Calculated properties

C (carbon) [Fd-3m], Sn_C at the 30° Shockley partial, Burgers vector 1/6⟨112⟩, line along ⟨110⟩, glide plane (111), core structure: glide set, with its core atoms paired along the line, one defect per 10.1 Å of line by DFT (r2SCAN) (remark: this method missed its lab check in Si) => segregation energy to the dislocation for charge state 0, sign chosen so that positive means attraction 3.38 eV
one B atom on free-standing pristine monolayer 1H-WS2 by RPBE-D3(0) on r2SCAN+rVV10 geometries (remark: r2SCAN+rVV10 missed the one such barrier measured; bonds of the sheet break open; partly strain, at r2SCAN+rVV10's lattice constant) => transition-state energy for permeation relative to the free atom -1.46 eV
Ag (silver) [Fm-3m], P_Ag at the 1/2⟨110⟩ edge dislocation, 1/2⟨110⟩(111) slip system, dislocation line along ⟨112⟩, one defect every 9.9 Å along the dislocation by DFT (PBEsol) => nearest-neighbor distance of P at the dislocation core 2.65 Å, net charge of P at the dislocation core from Löwdin population analysis -0.88 e, separation between the most favourable binding site and the centre of the dislocation core 5.5 Å, ΔV/V (Voronoi) of its most favorable site in the clean core -2.0 %
elementary step CH3CCH2* + * → CH3CCH* + H* on NiAl(100) with Al termination by RPBE//rev-vdW-DF2 => ETS − EIS, with the adsorbed reactant as initial state 0.57 eV
a-In–Ga–Zn–O with cation ratio In:Ga:Zn = 2:1:3, O atom (bonded to 1 In, 1 Ga and 2 Zn at 1.88 to 2.23 Å), quenched sample no. 4, free of defects by r2SCAN with semicore states (remark: such values missed their lab check; a learned potential made the glass) => ¹⁷O quadrupolar coupling constant C_Q 2.72 MHz
monoclinic ZrO2 [P21/c], N on O's site next to Nb on Zr's site, charge -1, spin 1/2, on the O site with 4 Zr at a mean 2.21 Å, about C1 symmetry, nucleus: Nb with 6 O at 2.03 to 2.28 Å and 1 N at 2.04 Å, part of the defect and with the most spin by hybrid DFT (HSE06) (remark: transition-metal guests' couplings missed their lab check; much of the isotropic part may be the PAW potential's error; the PAW potential put a test molecule's isotropic part far off; the orbital term is left out, and may be large) => ⁹³Nb isotropic hyperfine coupling constant -260 MHz
product complex of the gas-phase protolysis Rh(C2H4)2Cp + PH3 → Rh(C2H4)2(PH2) + CpH, singlet spin state by PW6B95-D3(BJ)//ωB97X-D3(BJ) (remark: not checked against measurements) => ΔH(298 K) relative to separated reactants 42.3 kJ/mol
glassy Ga2O3, O atom (neighbours Ga at 1.79 Å (which has 4 O), Ga at 1.88 Å (5 O), Ga at 1.99 Å (5 O); 1.44 Å from the defect) at an O vacancy (charge +2; the missing O was bonded to 3 Ga; nearest metals Ga at 1.6 Å, Ga at 2.1 Å, Ga at 2.2 Å, Ga at 3.1 Å and Ga at 3.3 Å), 1 eV broadening, energies calibrated against the measured ZnO peak by LAK with a full core hole on r2SCAN geometries (remark: not checked against measurements; a learned potential made the glass; includes a lasting rearrangement of the glass) => O K-edge XANES peak height (absolute cross section, peak 1 of 3) 1.47 Mb, O K-edge XANES peak height (absolute cross section, 2nd of 3 peaks) 0.60 Mb, O K-edge XANES intensity at the top of peak 3 of 3 (as a cross section) 0.47 Mb
Σ = 5 (210) symmetric tilt boundary about [001] in fcc copper decorated with substitutional aluminum, uniaxial tensile strain along the GB normal at 0 K with fixed transverse dimensions, one aluminum atom per 0.14 nm² of GB, bicrystal of 30 sites, 3.6 Å wide at its narrowest, 12 Å between GBs by RPBE (remark: not checked against measurements; too small to tell from the scatter between runs) => theoretical tensile strength change compared with the solute-free boundary 0.5 %
rutile SnO2 [P42/mnm], Au on Sn's site, charge 0, spin 1/2, about C2h symmetry, nucleus: Sn with 6 O at 2.05 to 2.07 Å, 5.73 Å from the atom with the most spin, mean of 4 alike by DD-PBE0 on HSE06 geometries (remark: the isotropic part lacks core polarization) => isotropic ¹¹⁹Sn hyperfine coupling constant A_iso 6.79 MHz, anisotropic ¹¹⁹Sn hyperfine coupling constant b (A∥ = a + 2b) 0.21 MHz
GaSb (F-43m) with Cd on 6.25% of the Ga sites (1.1×10²¹ cm⁻³), periodic array of neutral dopants, at the undoped r2SCAN+rVV10 lattice, no spin-orbit coupling by HSE06 on r2SCAN geometries (remark: this method missed its lab check) => Burstein–Moss shift ΔEBM (undoped host, rigid bands, same hole concentration) 0.694 eV, hole optical mass from rigid-band filling of the pure host to the same carrier concentration 0.349 m_0, unscreened free-carrier plasma energy from rigid emptying of the undoped host's valence bands to the same hole concentration 2.08 eV
Sb_6 on TiN(111):O, with O in all sites of the next N layer, no reaction with the surface by r2SCAN+rVV10 (remark: this method missed its lab check; an idealized termination; the flat form isn't level) => E_upright/heaped − E_flat -1.88 eV